Crystal, Case, Theory, Remark, Result
Ru deposition on an Ru(0001) substrate by thermal ALD with sequential exposures to Ru₃(CO)₁₂ and then CH₃CH(CH₃)OH, "doses: 10 Pa for 2 s then 100 Pa for 10 s, with 5 s purges", a mean-field microkinetic model on r2SCAN+rVV10//rev-vdW-DF2 (worse than guessing on published processes), "this model missed its lab check; the model has no sink for the precursor's carbon, so any that stays limits growth; unlimited, CVD-like growth from an endless supply of gas, with solid C favoured", net Ru deposition per ALD cycle at 200 °C 41 atoms/nm²; net Ru deposition per ALD cycle at 300 °C 12000 atoms/nm²; net Ru deposition per ALD cycle at 400 °C 220000 atoms/nm²
"RuSi deposition on (110)-oriented, Ru/Si-terminated CsCl-type RuSi by thermal ALD with RuCl₄ dosed before Si₂H₆", "doses: 10 Pa for 2 s then 100 Pa for 10 s, with 5 s purges", a mean-field microkinetic model on r2SCAN+rVV10//rev-vdW-DF2 (worse than guessing on published processes), "this model missed its lab check; growth from the precursor alone may be false; some by-products' volatility is assumed; the precursor may be bound too weakly, as this method favours another spin; self-limited growth, off the film's composition", net Ru deposition per ALD cycle at 200 °C 7.8 atoms/nm²; net Si deposition per ALD cycle at 200 °C 12 atoms/nm²